Calculated properties

Calculations on monoclinic ScBiO$_{3}$ (Cc) ((100) plane strained biaxially by +3%) with DFT (r2SCAN) yield an energy relative to the unstrained cell of 14.11 meV/atom and a mean in-plane stress, positive in tension of 5.218 GPa.
With DFT (PBEsol), we obtain for monoclinic ordered Sc$_{0.5}$In$_{0.25}$Al$_{0.25}$N (Pm) (+1.5% biaxial strain parallel to (010), zero out-of-plane strain) an energy relative to the unstrained cell of 5.532 meV/atom and a mean in-plane stress, positive in tension of 4.603 GPa.
Calculations on ScSbO4 (Cmmm) (-1% biaxial strain in the (010) plane) with WC yield an energy relative to the unstrained cell of 4.493 meV/atom and a mean in-plane stress, positive in tension of -5.932 GPa.
Calculations on ilmenite-type ZnGeO3 (R-3) (+3% biaxial strain in the (11-20) plane) with DFT (r2SCAN) (remark: doubtful: a label or description may not fit the structure that was computed) yield an energy relative to the unstrained cell of 14.54 meV/atom.
With DFT (PBEsol), we obtain for B20 RuGe (P2$_{1}$3) (uniaxial strain ε = -3% along [001]) an energy relative to the unstrained cell of 6.960 meV/atom and a uniaxial stress, positive in tension of -5.337 GPa.
Calculations on monoclinic SrPb$_{2}$O$_{2}$I$_{2}$ (C2/m) (+3% biaxial strain parallel to (001), zero out-of-plane strain) with rVV10 yield an energy relative to the unstrained cell of 11.88 meV/atom and a mean in-plane stress, positive in tension of 2.045 GPa.
With DFT (r2SCAN), we obtain for tetragonal ordered InP$_{0.8}$Sb$_{0.2}$ (I$\bar{4}$m2) ((001) plane strained biaxially by -2%) an energy relative to the unstrained cell of 6.123 meV/atom and a mean in-plane stress, positive in tension of -1.823 GPa.
With DFT (PBEsol), we obtain for rhombohedral SrAg$_{2}$PbCl$_{6}$ (R$\bar{3}$) (uniaxial strain ε = -0.75% along [1$\bar{1}$00]) an energy relative to the unstrained cell of 0.084 meV/atom and a uniaxial stress, positive in tension of -0.128 GPa.
With DFT (PBEsol), we obtain for beta-Mg$_{2}$V$_{2}$O$_{7}$ (-3% biaxial strain parallel to (010), zero out-of-plane strain) an energy relative to the unstrained cell of 14.60 meV/atom and a mean in-plane stress, positive in tension of -6.484 GPa.
With MACE-MPA-0 (machine-learned potential), we obtain for wolframite InTaO$_{4}$ (P2/c) (+2.25% shear deformation between [100] and [010]) an energy relative to the unstrained cell of 1.019 meV/atom and a shear stress of 1.168 GPa.
With SOGGA11, we obtain for wurtzite GaN (P63mc) (+2.4% uniaxial strain along [1-100], other dimensions held) an energy relative to the unstrained cell of 6.582 meV/atom and a uniaxial stress, positive in tension of 7.895 GPa.
Calculations on hexagonal ZnMoN$_{2}$ (P6$_{3}$/mmc) (+1% biaxial strain parallel to (0001), zero out-of-plane strain) with AM05 yield an energy relative to the unstrained cell of 4.103 meV/atom and a mean in-plane stress, positive in tension of 6.980 GPa.